[r2SCAN shifted to the HSE06 gap] triclinic Li4FeN2 in P-1, No. 2: calculated onset energy in excess of the band gap E_g = 0.07 eV, direct absorption onset at α = 10 μm⁻¹ = 2.04 eV, linear absorption coefficient (direct transitions, 589 nm) = 16 per μm, η_max of an ideal 0.5 μm thick solar cell (direct transitions only) = 27.3 %